Calculated properties

compound, symmetry, system, method, result
ordered Ga0.2Al0.8N, I4/m, "substitutional lead on the gallium site, 1 in 4", r2SCAN+rVV10, net spin moment of the cell 1 μB; largest spin moment on one atom 0.217 μB
Cs2AgBiBr6, Fm-3m, -, r2SCAN, volume 36.5 Å³ per atom
Sc2Mn2Ga2C(010) surface, C2/m, 6.6 Å film, PBEsol, density of states within about 0.2 eV of the Fermi level 0.757 states/eV per atom; spin polarisation near the Fermi level -5.23 %; largest spin moment on one atom 2.355 μB
Sr2Au3Sn4Ge, C222, "Cu substituting for Au (5-fold site), 1 in 9", HISS, density of states within about 0.4 eV of the Fermi level 0.275 states/eV per atom